First-principles data

Task: estimate the SCAN result for a neutral Mg interstitial in MgMnCr4Se8 (F-43m) (28-atom cell).
Answer: net spin moment of the cell 36 μB and largest spin moment on one atom 4.314 μB

Q: What does r2SCAN meta-GGA give for Mo4W2Si3 (C2)?
A: The density of states within about 0.4 eV of the Fermi level is 0.433 states/eV per atom and the energy of mixing from W2Si and Mo2Si in the P-31m structure is -6.462 meV/atom.

Q: What does DFT-LDA give for neutral V_Tl in Tl2ZnSiTe4 (I-42m, tetragonal) (32-atom supercell, elemental reference states)?
A: The defect formation energy is 0.95 eV.

Q: What does MACE-MPA-0 (machine-learned potential) give for SrCa3Y2O6 (Cm)?
A: The energy of formation is -2.97 eV/atom.

Q: What does r2SCAN meta-GGA give for BaCa3Al8 (Cm, monoclinic)?
A: The density of states within about 0.4 eV of the Fermi level is 0.474 states/eV per atom.

Q: What does r²SCAN+rVV10 give for the (100) surface of La2AuCu (Pmn21) (9.3 Å film)?
A: The surface energy is 1.15 J/m2.

Q: What does r2SCAN meta-GGA give for MnCo2Al4 (R-3m, rhombohedral)?
A: The density of states within about 0.4 eV of the Fermi level is 0.406 states/eV per atom and the largest spin moment on one atom is 3.260 μB.

Q: What does HSE03 give for CaMg5Pt6 (Cmmm, orthorhombic)?
A: The calculated band gap is 0.00 eV.

Q: What does DFT (PBEsol) give for the (11-20) surface of Nb4SnC2P (P-6m2) (8.1 Å film)?
A: The density of states within about 0.2 eV of the Fermi level is 0.718 states/eV per atom.

Task: estimate the rVV10 result for an isolated sheet of SbAt3 (R-3, rhombohedral) (layer count 2).
Answer: mean distance to the nearest neighbour 3.155 Å, height between the outermost atoms 10.73 Å and mean spacing of the layers 6.986 Å

Task: estimate the TM result for a double perovskite MgLa2ZrO6(010) slab (film thickness 11.5 Å).
Answer: electron affinity 2.36 eV

Q: What does r2SCAN meta-GGA give for Pb_Ca (6-fold site) in Ca5Ir3O12 (P-62m, hexagonal) (1 out of 10)?
A: The lattice constant a is 9.417 Å, the lattice constant c is 3.220 Å, the mean distance from the doped site to its 6 nearest neighbours is 2.432 Å and the change in volume per atom is 0.704 %.

Q: What does rVV10 give for WTiMo2Se7S (P1, triclinic) (intermediate pair)?
A: The density of states within about 0.4 eV of the Fermi level is 0.388 states/eV per atom.

Q: What does HSE06 hybrid DFT give for Ca2Rh4InSb3 (C222, orthorhombic)?
A: The density of states within about 0.4 eV of the Fermi level is 0.437 states/eV per atom.

Task: estimate the optB88-vdW result for Mo_Zr in ZrCu5 (P6/mmm, hexagonal) (1 out of 6) (remark: doubtful: it includes the strain energy of another functional's geometry).
Answer: substitution energy 2.69 eV

Q: What does HSE06 hybrid DFT give for a TiMo2Ga2(100) slab (P4/mbm, tetragonal) (film thickness 13.3 Å)?
A: The work function is 4.19 eV.